Computed values

* hydroxylated m-HfO$_2$($\bar{1}$11) (2.3 terminal OH/nm², 2.3 bridging OH/nm²), reaction O-H* + MoF6 → O-MoF5* + HF (with that O pulled off the surface), 1.31 nm² supercell: rev-vdW-DF2//r²SCAN+rVV10 (remark: not checked against measurements) reaction energy (from the separated reactants to the separated products) -2.23 eV
* clean (100)-oriented TiN surface, reaction Ru(acac)2(CO)2 → Ru(acac)(CO)2* + acac* (Ru(acac)2(CO)2 = bis(acetylacetonato)dicarbonylruthenium), 1.78 nm² supercell: RPBE//r²SCAN+rVV10 (remark: not checked against measurements) reaction energy (from the separated reactants to the adsorbed products) -0.77 eV
* clean (0001) facet of Ru, reaction HfCp(NMe2)3 → Hf(C5H5)(NMe2)2* + NMe2* (HfCp(NMe2)3 = (cyclopentadienyl)tris(dimethylamido)hafnium) at a full inhibitor layer of butyl(dimethylamino)dimethylsilane (bound by SiMe2(nBu)(NMe2) → SiC8H20N* + ½ H2; 1.9 per nm²), 1.57 nm² supercell: rev-vdW-DF2//r²SCAN+rVV10 (remark: not checked against measurements; a product has no bond to the surface, and might desorb; other bonds change too; the inhibitors move aside, over an unknown barrier) reaction energy (from the separated reactants to the adsorbed products) 0.75 eV
* bare Cu(111), reaction [C6H6N]* + SiH3(NSi2H6) → NSi2H6* + [C6H6N]SiH3 at a full inhibitor layer of aniline (bound by aniline → C6H6N* + ½ H2; 5.4 per nm²), less one molecule per cell,, 1.48 nm² cell: optB88-vdW//r²SCAN+rVV10 (remark: not checked against measurements; other bonds change too) reaction energy (from the separated reactants to the separated products) 0.44 eV
* Si(100)-(2×1) with one Si–OH and one Si–H per dimer and all Si–OH sites along the same edge of the row, reaction Ru(tmm)(CO)3 → Ru(tmm)(CO)2* + CO (Ru(tmm)(CO)3 = tricarbonyl(trimethylenemethane)ruthenium), 1.18 nm² supercell: optB88-vdW//r²SCAN+rVV10 (remark: not checked against measurements) reaction energy (from the separated reactants to the adsorbed products) 0.57 eV, reaction energy (from the separated reactants to the separated products) 0.83 eV, desorption energy of the gaseous product 0.25 eV
* α-cristobalite SiO2(101) with 4.9 Cl per nm², reaction Cl* + RuO4 → RuO4Cl* (bound by one of its O in the place of that Cl), 1.63 nm² cell: optB88-vdW//r²SCAN+rVV10 (remark: not checked against measurements) reaction energy (from the separated reactants to the adsorbed products) 0.15 eV
* (2×1) oxygen-covered W(110) surface (½ ML in threefold sites), reaction MoOCl4 → MoOCl3* + Cl*, 1.13 nm² supercell: rev-vdW-DF2//r²SCAN+rVV10 (remark: not checked against measurements; a structure isn't fully relaxed) reaction energy (from the separated reactants to the adsorbed products) -3.43 eV
* non-crystalline InGaZnO$_4$ with 6.9 surface OH groups per square nanometer, reaction Ru(dmbd)(CO)3 → RuC9H10O3* (in which its C bonds to the surface's O; Ru(dmbd)(CO)3 = tricarbonyl(2,3-dimethylbutadiene)ruthenium), 1.16 nm² supercell: rev-vdW-DF2//r²SCAN+rVV10 (remark: not checked against measurements; one patch of a glass that a learned potential made; the slab has a lower form) reaction energy (from the separated reactants to the adsorbed products) -0.44 eV
* w-CoO(0001) with a bridging OH density of 5.7 × 10¹⁴ cm⁻² (Co native oxide model), reaction O-H* + MoO2Cl2 → O-MoO2Cl* + HCl at a full inhibitor layer of acetylacetone (enol) (bound by Hacac + OH* → C5H7O2* + H2O; 2.8 per nm²), 1.40 nm² supercell: rev-vdW-DF2//r²SCAN+rVV10 (remark: not checked against measurements; this method nearly closes the oxide's gap) reaction energy (from the separated reactants to the separated products) -0.77 eV
* bare Mo(110), reaction MoF6 → MoF4* + F* + F* at a full inhibitor layer of trimethoxy(propyl)silane (bound by Si(nPr)(OMe)3 → SiC5H13O2* + CH2O* + ½ H2; 2.0 per nm²), less one molecule per cell,, 1.54 nm² cell: r²SCAN+rVV10 (remark: not checked against measurements) reaction energy (from the separated reactants to the adsorbed products) -5.10 eV
* a-Si$_3$N$_4$ with an areal density of 4.3 per nm² for NH$_2$ and 4.3 per nm² for NH, reaction [C2H4S2]H* + Ru(EtCp)2 → [C2H4S2]Ru(EtCp)* + EtCpH (Ru(EtCp)2 = bis(ethylcyclopentadienyl)ruthenium) at a full inhibitor layer of 1,2-ethanedithiol (bound by ethanedithiol + NH2* → C2H5S2* + NH3; 3.4 per nm²), less one molecule per cell,, 1.16 nm² supercell: optB88-vdW//r²SCAN+rVV10 (remark: not checked against measurements; its edge-sharing tetrahedra may be unusually reactive; one patch of a glass that a learned potential made; the reference layer relaxed to a lower form; the slab has a lower form) reaction energy (from the separated reactants to the adsorbed products) -0.61 eV, reaction energy (from the separated reactants to the separated products) 1.53 eV
* Ge(100) (2×1) reconstructed surface with every dimer atom capped by one H, reaction Mo(CO)6 → Mo(CO)5* + CO, 1.28 nm² supercell: rev-vdW-DF2//r²SCAN+rVV10 (remark: not checked against measurements) reaction energy (from the separated reactants to the adsorbed products) 0.53 eV, reaction energy (from the separated reactants to the separated products) 0.58 eV, desorption energy of the gaseous product 0.05 eV
* amorphous RuO$_2$ film on Ru(0001) bearing 3.8 OH/nm² (model of the native oxide on Ru), reaction C4H9S* → C4H9* + S* at a full inhibitor layer of butanethiol (bound by BuSH + OH* → C4H9S* + H2O; 3.8 per nm²), 1.57 nm² supercell: RPBE//r²SCAN+rVV10 (remark: r2SCAN+rVV10 missed its lab check on layers' densities and losses; a structure isn't fully relaxed; its electronic state is in doubt; one patch of a glass that a learned potential made; the products may lie far above their lowest places) reaction energy (to the adsorbed products) 1.28 eV
* bare cubic TaN(100), distorted, reaction Hf(NMe2)4 → Hf(NMe2)3* + NMe2* (Hf(NMe2)4 = tetrakis(dimethylamido)hafnium) at a full inhibitor layer of (dimethylamino)trimethylsilane (bound by SiMe3(NMe2) → SiC5H14N* + ½ H2; 1.9 per nm²), 1.54 nm² cell: optB88-vdW//r²SCAN+rVV10 (remark: not checked against measurements; its electronic state is in doubt; the ideal slab's distortion is peculiar to this cell) reaction energy (from the separated reactants to the adsorbed products) -0.68 eV
* non-crystalline Al$_2$O$_3$ with 7.2 surface OH groups per square nanometer, reaction O-H* + GaCl3 → O-GaCl2* + HCl at a full inhibitor layer of aniline (bound by aniline + OH* → C6H6N* + H2O; 4.5 per nm²), 1.11 nm² supercell: HSE06-D3(BJ)//r²SCAN+rVV10 (remark: not checked against measurements; one patch of a glass that a learned potential made; the slab has a lower form) reaction energy (from the separated reactants to the adsorbed products) -0.09 eV, reaction energy (from the separated reactants to the separated products) -0.52 eV
* clean (0001) facet of Co, reaction [C4H9O3P]H* + MoCl5 → [C4H9O3P]MoCl4* + HCl at a full inhibitor layer of butylphosphonic acid (bound by BuPO3H2 → PC4H10O3* + ½ H2; 5.4 per nm²), less one molecule per cell,, 1.47 nm² supercell: rev-vdW-DF2//r²SCAN+rVV10 (remark: not checked against measurements; its electronic state is in doubt) reaction energy (from the separated reactants to the adsorbed products) -0.47 eV